First-principles data

According to r²SCAN, Ca2TiSe4 (P21) has a formation energy of -1.77 eV per atom.

At the r2SCAN+rVV10 level, AlSbSiO6 (P42nm) shows a formation energy of -2.56 eV per atom.